With HSE06, we obtain for Cd2AsI (I-42d) (at 2 GPa) a change in volume of -5.610 %.

With r2SCAN, we obtain for Au3AgZn4 (R-3m) (at 20 GPa) a change in volume of -10.89 %.

With r2SCAN, we obtain for ordered Ba0.25Ca0.75Se (P4/mmm) (under 2 GPa pressure) a change in volume of -3.844 %.

Calculations on GaAl2N3 (I-4m2) (under 6 GPa pressure) with r2SCAN yield a change in volume of -2.718 %.

Calculations on Ba2NF (R-3m) (under 4 GPa pressure) with r2SCAN yield a change in volume of -6.339 %.

With r2SCAN+D3(BJ), we obtain for NbSn3S8 (P-3m1) (under 1 GPa pressure) a change in volume of -3.082 %.

With r2SCAN, we obtain for Sn2Ge3S2Se3 (R3m) (under 1 GPa pressure) a change in volume of -3.748 %.

With r2SCAN+rVV10, we obtain for Pb2SnBr6 (R-3m) (under 4 GPa pressure) a change in volume of -13.33 %.

With r2SCAN+D3(BJ), we obtain for V3S2 (I4/mmm) (under 3 GPa pressure) a change in volume of -4.033 %.

With HSE06, we obtain for ordered W0.5Mo0.5O3 (R3m) (under 6 GPa pressure) a change in volume of -3.772 %.

With r2SCAN, we obtain for In3Ga2As4Sb (R3m) (under 1.5 GPa pressure) a change in volume of -2.456 %.

With r2SCAN, we obtain for 4H-ZnS (under 5 GPa pressure) a change in volume of -5.505 %.

With r2SCAN, we obtain for In2AlAs2Sb (I-4m2) (under 6 GPa pressure) a change in volume of -8.288 %.

With r2SCAN, we obtain for LaPbSbO6 (P312) (under 10 GPa pressure) a change in volume of -6.904 %.

Calculations on Ga6Se5S (P3m1) (under 1.5 GPa pressure) with r2SCAN+D3(BJ) yield a change in volume of -4.382 %.

Calculations on Tl3AsSe3 (R3m) (at 1.5 GPa) with HSE06 yield a change in volume of -7.631 %.

Calculations on YWN3 (R3c) (under 2.5 GPa pressure) with r2SCAN yield a change in volume of -1.387 %.

With HSE06, we obtain for Cd5SSe3Te (R3m) (under 2 GPa pressure) a change in volume of -3.692 %.

With r2SCAN, we obtain for GaBAs2 (P-4m2) (at 12 GPa) a change in volume of -9.418 %.

Calculations on ordered CaS0.75Se0.25 (P4/mmm) (under 1.5 GPa pressure) with r2SCAN yield a change in volume of -2.386 %.

With HSE06, we obtain for MgIn2SnAs4 (I-42m) (at 2 GPa) a change in volume of -3.282 %.

Calculations on Ir5Pt3 (P4/mmm) (under 2.5 GPa pressure) with r2SCAN yield a change in volume of -0.742 %.

Calculations on IrSF (P3m1) (at 4 GPa) with HSE06+D3 yield a change in volume of -8.094 %.

Calculations on ordered Mg0.5Zn0.5Se (R3m) (under 6 GPa pressure) with r2SCAN yield a change in volume of -8.402 %.